formula & symmetry & case & method & remark & result \\
\hline
zircon (ZrSiO4) & - & fluorine-vacancy pair (F_O–v_O), charge -2, spin 1/2, about Cs symmetry, nucleus: O with 1 Si at 1.62 Å and 2 Zr at 2.13 to 2.26 Å, 3.88 Å from the atom with the most spin, mean of 2 alike & PBEsol on HSE06 geometries & - & isotropic ¹⁷O hyperfine constant A_iso -11.2 MHz; anisotropic ¹⁷O hyperfine coupling constant b (A∥ = a + 2b) -1.48 MHz; atomic spin population (Voronoi partitioning) 0.024 electrons \\
monoclinic HfO2 & - & calcium dopant on a hafnium site (Ca_Hf), charge -1, spin 1/2, about C1 symmetry, nucleus: O with 3 Hf at 2.04 to 2.19 Å, 2.74 Å from the atom with the most spin & PBEsol on HSE06 geometries & this charge is never the stable one & isotropic ¹⁷O hyperfine constant A_iso -6.08 MHz; anisotropic ¹⁷O hyperfine coupling constant b (A∥ = a + 2b) -10.5 MHz; atomic spin population (Voronoi partitioning) 0.067 electrons \\
baddeleyite (ZrO2) & - & technetium dopant on a zirconium site (Tc_Zr), charge -3, spin 1, about C1 symmetry, nucleus: O with 1 Tc at 1.98 Å and 2 Zr at 1.99 to 2.11 Å, 1.98 Å from the atom with the most spin & PBEsol on HSE06 geometries & this charge is never the stable one; the ground state is unsure & isotropic ¹⁷O hyperfine constant A_iso -1.07 MHz; anisotropic ¹⁷O hyperfine coupling constant b (A∥ = a + 2b) 3.58 MHz; ¹⁷O nuclear quadrupole coupling e²Qq/h -1.53 MHz; atomic spin population (Voronoi partitioning) 0.118 electrons \\
beta-Ga2O3 & C2/m & Rh on Ga's site, charge +2, spin 1, on the Ga site with 6 O at a mean 2.00 Å, about Cs symmetry, nucleus: O with 1 Rh at 1.91 Å and 2 Ga at 1.91 Å, 1.91 Å from the atom with the most spin & HSE06 hybrid DFT & - & isotropic ¹⁷O hyperfine constant A_iso -11.0 MHz; anisotropic ¹⁷O hyperfine coupling constant b (A∥ = a + 2b) -13.2 MHz; atomic spin population (Voronoi partitioning) 0.192 electrons; atomic s spin population ρs (PAW sphere) 0.004 electrons; l = 1 component of the spin population in the atom's PAW sphere 0.159 electrons \\
HfZrO4 & Pc & Sc on Hf's site, polar orthorhombic phase, Hf and Zr in alternate (001) planes, charge 0, spin 1/2, about C1 symmetry, nucleus: O with 2 Hf at 2.03 to 2.22 Å and 1 Zr at 2.16 Å, 2.58 Å from the atom with the most spin & HSE06 hybrid DFT & a lower, rearranged state exists & isotropic ¹⁷O hyperfine constant A_iso -14.2 MHz; anisotropic ¹⁷O hyperfine coupling constant b (A∥ = a + 2b) -14.6 MHz; ¹⁷O nuclear quadrupole coupling e²Qq/h 2.01 MHz; EFG asymmetry (Vxx − Vyy)/Vzz 0.77; atomic spin population (Voronoi partitioning) 0.083 electrons; atomic s spin population ρs (PAW sphere) 0.002 electrons \\
α-Al2O3 & R-3c & molybdenum dopant on an aluminum site (Mo_Al), charge -1, spin 1, about C3 symmetry, nucleus: O with 3 Al at 1.80 to 1.93 Å and 1 Mo at 2.10 Å, 2.1 Å from the atom with the most spin, mean of 3 alike & r2SCAN on HSE06 geometries & in a test radical the isotropic part was over 25% off the all-electron value & isotropic ¹⁷O hyperfine constant A_iso -3.68 MHz; anisotropic ¹⁷O hyperfine coupling constant b (A∥ = a + 2b) 1.67 MHz \\
MgO & Fm-3m & Nb on Mg's site, charge +1, spin 1, about D4h symmetry, nucleus: O with 6 Mg at 2.07 to 2.11 Å, 4.71 Å from the atom with the most spin, mean of 8 alike & r2SCAN on HSE06 geometries & in a test radical the isotropic part was over 25% off the all-electron value & isotropic ¹⁷O hyperfine constant A_iso -0.42 MHz; anisotropic ¹⁷O hyperfine coupling constant b (A∥ = a + 2b) -0.15 MHz \\
hexagonal La2O3 & - & nitrogen-vacancy pair (N_O–v_La), charge -3, spin 1/2, on the O site with 6 La at a mean 2.73 Å, about C1 symmetry, nucleus: O with 4 La at 2.35 to 2.46 Å, 4.32 Å from the atom with the most spin & DD-PBE0 on HSE06 geometries & - & isotropic ¹⁷O hyperfine constant A_iso -0.67 MHz; anisotropic ¹⁷O hyperfine coupling constant b (A∥ = a + 2b) -0.51 MHz; ¹⁷O nuclear quadrupole coupling e²Qq/h -0.54 MHz; atomic spin population (Voronoi partitioning) 0.003 electrons \\
bixbyite In2O3 & - & gallium-oxygen pair (Ga_In–O_i), charge +1, spin 1/2, on the In site with 6 O at a mean 2.19 Å, about C1 symmetry, nucleus: O with 3 In at 2.11 to 2.26 Å and 1 Ga at 2.21 Å, 2.61 Å from the atom with the most spin & PBEsol on HSE06 geometries & - & isotropic ¹⁷O hyperfine constant A_iso -2.01 MHz; anisotropic ¹⁷O hyperfine coupling constant b (A∥ = a + 2b) -6.35 MHz; ¹⁷O nuclear quadrupole coupling e²Qq/h -1.86 MHz; atomic spin population (Voronoi partitioning) 0.038 electrons \\
cubic Y2O3 & Ia-3 & N on O's site next to interstitial H, charge +1, spin 1/2, about C1 symmetry, nucleus: O with 4 Y at 2.17 to 2.35 Å, 4.6 Å from the atom with the most spin & PBEsol on HSE06 geometries & this charge is never the stable one & isotropic ¹⁷O hyperfine constant A_iso -1.58 MHz; anisotropic ¹⁷O hyperfine coupling constant b (A∥ = a + 2b) -3.56 MHz; ¹⁷O nuclear quadrupole coupling e²Qq/h -0.70 MHz; atomic spin population (Voronoi partitioning) 0.023 electrons \\
alpha-quartz SiO2 & P3221 & fluorine-sulfur pair (F_O–S_O), charge 0, spin 1/2, about C1 symmetry, nucleus: O with 2 Si at 1.61 to 1.62 Å, 1.62 Å from the atom with the most spin & r2SCAN on HSE06 geometries & this charge is never the stable one; in a test radical the isotropic part was over 25% off the all-electron value & isotropic ¹⁷O hyperfine constant A_iso -69.9 MHz; anisotropic ¹⁷O hyperfine coupling constant b (A∥ = a + 2b) -10.9 MHz \\
HfSiO4 & I41/amd & F on O's site next to N on O's site, charge -1, spin 1/2, about Cs symmetry, nucleus: O with 1 Si at 1.66 Å and 2 Hf at 2.14 Å, 2.7 Å from the atom with the most spin & HSE06 hybrid DFT & this charge is never the stable one & isotropic ¹⁷O hyperfine constant A_iso -81.8 MHz; anisotropic ¹⁷O hyperfine coupling constant b (A∥ = a + 2b) -11.0 MHz; ¹⁷O nuclear quadrupole coupling e²Qq/h -2.60 MHz; EFG asymmetry (Vxx − Vyy)/Vzz 0.89; atomic spin population (Voronoi partitioning) 0.085 electrons; atomic s spin population ρs (PAW sphere) 0.009 electrons \\